Simulation summary

Compound; Space group; Case; Functional; Remark; Stored energy E_stored of the displacement damage after structural relaxation [eV]
Si2N2O; -; recoiling O atom, sinoite structure, axes c < b < a, bonded to 2 Si, 200-atom cell at 0 K, kicked along [-0.39 1 -0.21], 48° from pointing at a bonded neighbour, on a line that passes 0.6 Å from the N atom 2.6 Å ahead, one trajectory after a recoil of 22.6 eV; RPBE on r2SCAN geometries; not checked against measurements; 9.02
AlAs; F-43m; knocked-on aluminum atom, one simulation of a primary knock-on atom with 4 bonds to arsenic, 0 K cell of 144 atoms, launched with 9.09 eV roughly 3° off [-1-1-1] and 68° from head-on toward a bonded neighbor, launch line passing 2.1 Å from the arsenic atom 4.2 Å ahead; HSE06 on r2SCAN geometries; not checked against measurements; 5.48